O2 on O-precovered 1 ML Os/Re(0001) (3/4 ML O, +4% strain) by PET-MAD (a learned potential) => O2 dissociation barrier 0.00 eV, O2 dissociative adsorption energy -5.15 eV
Pt migration along O-Si⁴⁺-O in a-SiO2 (model F, site 47, Si-O-Si angles 126° and 128°) by PET-MAD (a learned potential) => formation energy relative to the atom in crystalline Si 5.98 eV, energy change in the hop -2.66 eV
oxygen adsorbed on Be(0001) strained by -0.8% by r2SCAN (VASP, free layers: 2, k points: 12, layers: 4) => O adsorption energy at 1/4 ML -3.96 eV, O adsorption energy from 1/4 to 1/2 ML -3.79 eV, O adsorption energy from 1/2 to 1 ML -1.46 eV, upright O vibration at 1/4 ML 510 cm⁻¹
(20-21) ruthenium grain boundary with oxygen and hydrogen in interstices 1 and 3, respectively, and chlorine replacing the host atom at the spacious site by PET-MAD (a learned potential, grain ang: 16, relaxed ang: 12) => segregation energy per defect -0.985 eV, excess volume 1.09 Å
P dopant occupying void site 3, surrounded by 2 Ti, 3 Ge and 2 Si atoms, in the film of amorphous-Ti0.50(Si,Ge)0.50-on-Si0.5Ge0.5 contact sample 21 by PET-MAD (a learned potential, unrelaxed) => segregation energy from the bulk 2.31 eV
O2 on a monolayer of Pt on Re(0001) at -2% strain, bare by r2SCAN (VASP) => O2 dissociation barrier 0.41 eV, O2 dissociative adsorption energy -0.837 eV, work function before O2 arrives 5.00 eV
oxygen on Mo_ML/Rh/Os(0001) by r2SCAN (our DFT code) => O adsorption energy at 1/4 ML -4.40 eV, O adsorption energy from 1/4 to 1/2 ML -4.41 eV, O adsorption energy from 1/2 to 1 ML -3.82 eV, change in work function at 1/4 ML -0.36 eV
B for Ge in plane 3 (site 5, with 2 Ge and 2 Si as neighbours) at a contact of amorphous Ti0.50(Si,Ge)0.50 on Si0.5Ge0.5, wide sample 7 by a tunnelling model on HSE06 with spin–orbit coupling => log10 of the contact resistivity in Ω cm² -9.24
substitutional Ga on Si site 1 of plane 3, with 4 Si nearest neighbors, in wide sample 6 of an amorphous Ti0.50Si0.50 contact to Si by a tunnelling model on HSE06 with spin–orbit coupling => log10 of the contact resistivity in Ω cm² -8.96
S hopping along O-Si⁴⁺-O in amorphous SiO2, model C (around 141: Si-O-Si 165° and 127°) by PET-MAD (a learned potential) => formation energy relative to the atom in crystalline Si 2.54 eV, energy change in the hop -0.163 eV
phosphorus dopant replacing silicon at film site 2, next to 5 Ti and 2 Si atoms, in sample 23 of an amorphous Ti0.50Si0.50 contact to silicon by PET-MAD (a learned potential, unrelaxed) => segregation energy from the bulk -0.783 eV
Si⁰–Si³⁺–O diffusion step of silicon at the interface between (110)-oriented silicon and SiO2 (structural model D, entry 18, 2.36 Å Si–Si separation, 129° Si–O–Si angle) by HSE06 => formation energy relative to the atom in crystalline Si 2.59 eV, energy change in the hop 0.510 eV, migration barrier 1.60 eV